ZrSiO₄(100) with an Y₂Ge₂O₇(100) overlayer
functional: r2SCAN+rVV10
interface dipole: -1.37 eV

Ba₂ZrO₄(001) with a SrTiO₃(100) overlayer
functional: r2SCAN+rVV10
interface dipole: 2.99 eV

CuRhO₂(101̄4) with a Ti₅Si₃(101̄1) overlayer
functional: r2SCAN+rVV10
interface dipole: -1.78 eV

AgGaSe₂(101) with a ZnSnAs₂(101) overlayer
functional: r2SCAN+rVV10
interface dipole: -0.30 eV

ferroelectric orthorhombic HfO₂(100) with a NbP(001) overlayer
functional: r2SCAN+rVV10
interface dipole: 0.09 eV

MgF₂(100) with a BiAlO₃(112̄0) overlayer
functional: r2SCAN+rVV10
interface dipole: -2.09 eV

trigonal SiO₂(101̄0) with a ScRh₃(111) overlayer
functional: r2SCAN+rVV10
interface dipole: -0.49 eV

Fm-3m CaTe(100) on Fm-3m PbSe(100)
functional: r2SCAN+rVV10
interface dipole: -0.09 eV

cubic C(110) with a CoSi(110) overlayer
functional: r2SCAN+rVV10
interface dipole: -0.40 eV

C2/m Ni3Sn4(100) on Pnma Sr2Ge(001)
functional: r2SCAN+rVV10
interface dipole: 2.00 eV

BiS₂(101̄) with a NbO(100) overlayer
functional: r2SCAN+rVV10
interface dipole: -1.97 eV

SiO₂(001) (P4₁2₁2) with a TiC(100) overlayer
functional: r2SCAN+rVV10
interface dipole: -0.94 eV